crystal	space group	method	result
Pd₃Se₂	R32, #155	DFT (r2SCAN)	highest phonon frequency ω_max 219 cm-1; first moment of the normalized phonon density of states 141 cm-1; Debye temperature θD from the average phonon frequency 271 K; maximum phonon gap width Δω_max 0 cm-1; zero-point energy correction 26.3 meV per atom; mass-specific isochoric heat capacity at 298 K 0.250 kJ/(kg K)
SSr₃Te₂	I4/mmm, #139	r²SCAN+rVV10	highest phonon frequency ω_max 257 cm-1; ωLO,max at Γ 257 cm-1; first moment of the normalized phonon density of states 113 cm-1; Debye temperature θD from the average phonon frequency 217 K; maximum phonon gap width Δω_max 6 cm-1; zero-point energy correction 21.0 meV per atom